DFT results

formula & symmetry & system & method & remark & result \\
\hline
Sr4Ni4Sn2Si3Ge3 & Cm & - & r²SCAN & - & density of states within about 0.4 eV of the Fermi energy 0.428 states/eV per atom; formation energy referenced to the Cm phases of Sr$_{2}$Ni$_{2}$SnSi$_{3}$ and Sr$_{2}$Ni$_{2}$SnGe$_{3}$ -0.194 meV/atom \\
Cu$_{2}$PtC$_{6}$N$_{8}$H$_{6}$ & P$\bar{3}$m1, No. 164 & Zn dopant on a Cu site (Zn$_{\mathrm{Cu}}$), 1 of 6 replaced & r2SCAN+D3(BJ) & - & a 7.815 angstrom; unit-cell parameter c 5.669 angstrom; mean dopant-site bond length (CN = 4) 1.956 angstrom; relative change in volume per atom 1.276 % \\
ordered Mo$_{1.5}$W$_{0.5}$Ru$_{5}$Cu & Imm2, No. 44 & - & HSE & - & calculated electronic band gap 0.0 eV \\
germanium(II) iodide (GeI$_{2}$) & P6$_{3}$mc, No. 186 & two-dimensional structure, layer count 4 & MS0 & - & electron affinity χ 3.7 eV \\
auricupride (AuCu$_{3}$) & - & Li dopant on an Au site (Li$_{\mathrm{Au}}$), 1 of 8 replaced & GGA-PBEsol & - & density of states within about 0.4 eV of the Fermi energy 0.294 states/eV per atom \\
barium divanadate (Ba$_{2}$V$_{2}$O$_{7}$) & P$\bar{1}$, No. 2 & Mo dopant on a vanadium site (Mo$_{\mathrm{V}}$) (5-fold site), 1 of 8 replaced & BLYP & - & total magnetic moment per cell 1 Bohr magnetons; maximum spin magnetic moment on a single atom 0.644 Bohr magnetons \\
Ba2RuO2Se2 & C2/m & - & r2SCAN+rVV10 & doubtful: it includes the strain energy of another functional's geometry & ΔE$_{f}$ -1.9 eV per atom \\
La$_{2}$AgBi & P4/mmm, No. 123 & Cd dopant on an Ag site (Cd$_{\mathrm{Ag}}$), 1 of 8 replaced & r²SCAN & - & a 5.373 angstrom; unit-cell parameter c 4.208 angstrom; mean dopant-site bond length (CN = 14) 3.661 angstrom; relative change in volume per atom 0.443 % \\
Tl$_{2}$ReBr$_{6}$ & C2/m, No. 12 & - & vdW-DF2 & not the ground state; doubtful: it includes the strain energy of another functional's geometry & ΔE$_{f}$ -0.8 eV per atom \\
Ru$_{2}$Co$_{2}$CuAl$_{5}$ & P4/mmm, No. 123 & (101) facet, 11.6 Å thick film & HISS & - & net magnetization 0.2 μB/atom \\
ordered ZnSn$_{0.5}$Si$_{0.5}$N$_{2}$ & Pmn2$_{1}$, No. 31 & (010) facet, 11.2 Å thick film & r2SCAN+D3(BJ)-ATM & - & ionization potential 5.4 eV \\
Y3Rh2AuIn3 & P31m & neutral Rh vacancy, 27-atom cell & rVV10 & - & density of states within about 0.4 eV of the Fermi energy 0.657 states/eV per atom \\